DFT results

When potassium tantalum oxide (KTaO₂) [R3m, No. 160] is calculated with DFT-HSE06 (remark: or more), the minimum vertical separation between the two highest valence bands near the VBM (HSE06) is 3.00 eV.
When Tl2SrTe2 [R-3m] (carriers: both) is calculated with DFT-HSE06, the minimum vertical separation between the two highest valence bands near the VBM (HSE06) is 0.92 eV and the larger of the average electron and hole effective masses in HSE06 is 0.34 m_0.
We ran DFT-HSE06 on silver magnesium telluride (Ag₂MgTe₂) [Fdd2, No. 43] (carriers: both) and found that its minimum vertical separation between the two highest valence bands near the VBM (HSE06) is 0.07 eV and its heavier of the HSE06 electron and hole DOS masses is 0.46 m_0.
We ran DFT-HSE06 on In₂Se₃ (indium sesquiselenide) [Cm, No. 8] (carriers: both) and found that its minimum vertical separation between the two highest valence bands near the VBM (HSE06) is 0.04 eV, its e–h direction contrast at the HSE06 level is 35.6 and its larger of the average electron and hole effective masses in HSE06 is 1.09 m_0.
We ran DFT-HSE06 on cadmium zinc beryllium telluride (CdZn₂BeTe₄) [P4̄m2, No. 115] (carriers: both) and found that its minimum vertical separation between the two highest valence bands near the VBM (HSE06) is 0.10 eV and its heavier of the HSE06 electron and hole DOS masses is 0.35 m_0.
When LiSbSe₂ [Fd3̄m, No. 227] (carriers: both) is calculated with DFT-HSE06, the minimum vertical separation between the two highest valence bands near the VBM (HSE06) is 0.23 eV and the heaviest HSE06 effective mass m* of either carrier type along any direction is 0.75 m_0.
When NaSbSe2 [Fd-3m] (carriers: both) is calculated with DFT-HSE06, the minimum vertical separation between the two highest valence bands near the VBM (HSE06) is 0.00 eV and the heaviest HSE06 effective mass m* of either carrier type along any direction is 1.22 m_0.